formula & case & method & remark & result \\
\hline
bare AlN(10-10) & ordered monolayer of the thiol C6HF5S (R-SH → RS* + H*, R = pentafluorophenyl, H* on a surface anion), 2.59 molecules per nm², 2 per cell & optB88-vdW on rev-vdW-DF2 geometries & this kind of calculation missed its lab check; such changes were mostly too negative & work function shift relative to the uncoated surface, from the vacuum potential step in the absence of band bending 0.47 eV \\
bare Ag(111) & ordered monolayer of the phosphonic acid C18H39O3P (R-PO(OH)2 → RPO3* + H2, R = octadecyl), 3.97 molecules per nm², 2 per cell & optB88-vdW on rev-vdW-DF2 geometries & this kind of calculation missed its lab check; such changes were mostly too negative; noisy by about 0.05 eV & change in work function after coating (Δφ) 0.45 eV \\
bare Ta(110) & ordered monolayer of the carboxylic acid C7HF5O2 (R-COOH → RCOO* + ½ H2, R = pentafluorophenyl), 3.26 molecules per nm², 2 per cell & r2SCAN+rVV10 on rev-vdW-DF2 geometries & this kind of calculation missed its lab check; such changes were mostly too negative; a carboxylate has bent over, and binds through its carbon too & change in work function after coating (Δφ) -0.16 eV \\
bare RuAl(110) surface & ordered monolayer of the carboxylic acid C13H10O2 (R-COOH → RCOO* + ½ H2, R = biphenyl-4-yl), packing density 3.19 molecules/nm², 2 per supercell & r2SCAN+rVV10 on rev-vdW-DF2 geometries & this kind of calculation missed its lab check; r2SCAN+rVV10's magnetism here may be an artefact; such changes were mostly too negative & change in work function after coating (Δφ) -1.04 eV \\
bare Al(111) & ordered monolayer of the sulfonic acid C4H10O3S (R-SO3H → RSO3* + ½ H2, R = butyl), 4.15 molecules per nm², 2 per cell & rev-vdW-DF2 & this kind of calculation missed its lab check; such changes were mostly too negative; a thicker slab binds a little more weakly & change in work function after coating (Δφ) -0.91 eV \\
ZrO₂(-111) (monoclinic), hydroxylated, 4.5 bridging OH·nm⁻² & ordered monolayer of the aminosilane C12H29NSi (O-H* + R-SiMe2(NMe2) → O-SiMe2R* + HNMe2, R = octyl), packing density 2.25 molecules/nm², 1 per supercell & BEEF-vdW on rev-vdW-DF2 geometries & this kind of calculation missed its lab check; such changes were mostly too negative; includes a rearrangement of the surface & work function shift relative to the uncoated surface, from the vacuum potential step in the absence of band bending 0.18 eV \\
bare GaN(10-10) surface & ordered monolayer of the thiol C4H10S (R-SH → RS* + H*, R = butyl, H* on a surface anion), packing density 2.43 molecules/nm², 2 per supercell & r2SCAN+rVV10 on rev-vdW-DF2 geometries & this kind of calculation missed its lab check; such changes were mostly too negative & work function shift relative to the uncoated surface, from the vacuum potential step in the absence of band bending -0.85 eV \\
clean Ni(111) & ordered monolayer of the thiol C12H23F3S (R-SH → RS* + ½ H2, R = 12,12,12-trifluorododecyl), packing density 4.81 molecules/nm², 1 per supercell & r2SCAN+rVV10 on rev-vdW-DF2 geometries & this kind of calculation missed its lab check; such changes were mostly too negative & change in work function after coating (Δφ) -0.04 eV \\
bare rutile TiO₂(110) & ordered monolayer of the carboxylic acid C5H10O2 (R-COOH → RCOO* + H*, R = butyl, H* on a surface anion), packing density 5.23 molecules/nm², 2 per supercell & BEEF-vdW on rev-vdW-DF2 geometries & this kind of calculation missed its lab check; sensitive to the slab's thickness; such changes were mostly too negative; not every molecule is bonded to the surface; protons moved, so the layer isn't quite the equation's product & work function shift relative to the uncoated surface, from the vacuum potential step in the absence of band bending -1.96 eV \\
bare wurtzite ZnO(10-10) & ordered monolayer of the phosphonic acid C6H2F5O3P (R-PO(OH)2 → RPO3H* + H*, R = pentafluorophenyl, H* on a surface anion), 3.98 molecules per nm², 2 per cell & r2SCAN+rVV10 on rev-vdW-DF2 geometries & this kind of calculation missed its lab check; such changes were mostly too negative; protons moved, so the layer isn't quite the equation's product & work function shift relative to the uncoated surface, from the vacuum potential step in the absence of band bending 1.18 eV \\
clean Pt(111) & ordered monolayer of the phosphonic acid C11H23O3P (R-PO(OH)2 → RPO3H* + ½ H2, R = undec-10-enyl), packing density 5 molecules/nm², 1 per supercell & BEEF-vdW on rev-vdW-DF2 geometries & this kind of calculation missed its lab check; such changes were mostly too negative; includes a rearrangement of the surface & change in work function after coating (Δφ) -1.72 eV \\
bare ZrN(100) surface & ordered monolayer of the amine C4H11N (R-NH2 → RNH2*, R = butyl), packing density 3.18 molecules/nm², 1 per supercell & BEEF-vdW on rev-vdW-DF2 geometries & this kind of calculation missed its lab check; such changes were mostly too negative; its size may be too small, as electrons can leak through the layer & change in work function after coating (Δφ) -0.63 eV \\
bare NiAl(110) surface & ordered monolayer of the carboxylic acid C13H26O2 (R-COOH → RCOO* + ½ H2, R = dodecyl), packing density 4.33 molecules/nm², 1 per supercell & r2SCAN+rVV10 on rev-vdW-DF2 geometries & this kind of calculation missed its lab check; such changes were mostly too negative & change in work function after coating (Δφ) -1.98 eV \\
clean Ir(111) & ordered monolayer of the alcohol C18H38O (R-OH → RO* + ½ H2, R = octadecyl), packing density 4.49 molecules/nm², 2 per supercell & BEEF-vdW on rev-vdW-DF2 geometries & this kind of calculation missed its lab check; such changes were mostly too negative & change in work function after coating (Δφ) -1.55 eV \\
bare La₂O₃(0001) in its hexagonal polymorph & ordered monolayer of the alcohol C4H10O (R-OH → RO* + H*, R = butyl, H* on a surface anion), packing density 2.99 molecules/nm², 2 per supercell & r2SCAN+rVV10 on rev-vdW-DF2 geometries & this kind of calculation missed its lab check; such changes were mostly too negative; includes a rearrangement of the surface & work function shift relative to the uncoated surface, from the vacuum potential step in the absence of band bending -1.03 eV \\
bare tetragonal SrTiO3(001), TiO2-ended & ordered monolayer of the amine C10H6F17N (R-NH2 → RNH2*, R = 1H,1H,2H,2H-perfluorodecyl), 3.3 molecules per nm², 1 per cell & rev-vdW-DF2 & this kind of calculation missed its lab check; such changes were mostly too negative & work function shift relative to the uncoated surface, from the vacuum potential step in the absence of band bending -0.48 eV \\